Computed values

[rev-vdW-DF2] PF adsorbed on Ru/Si-terminated CsCl-type RuSi(110): shortest bond from adsorbate P to surface Si = 2.24 Å, shortest bond from adsorbate P to surface Ru = 2.28 Å, F-P bond length within the adsorbate = 1.61 Å
[rev-vdW-DF2] P2 adspecies on the Si termination of Mo3Si(110) (remark: a bond is so stretched that an adsorbate may be little more than its pieces): shortest bond from adsorbate P to surface Si = 2.29 Å, shortest bond from adsorbate P to surface Mo = 2.48 Å
[r²SCAN+rVV10] PH3 on dehydrated amorphous SiO2 with strained, exposed Si and 1.4 free OH/nm², associative (non-dissociative) adsorption at 0.69 nm⁻² (remark: one small patch, and a learned potential made the glass; the surface is metastable, as it has a lower form): shortest bond from adsorbate P to surface Si = 2.36 Å, largest change in P-H bond length on adsorption = -0.016 Å
[rev-vdW-DF2] PF2 adsorbed on the Si-terminated (10-11) surface of hexagonal MoSi2 (remark: the surface itself rearranges): shortest bond from adsorbate P to surface Si = 2.30 Å, shortest bond from adsorbate P to surface Mo = 2.38 Å, F-P bond length within the adsorbate = 1.60 Å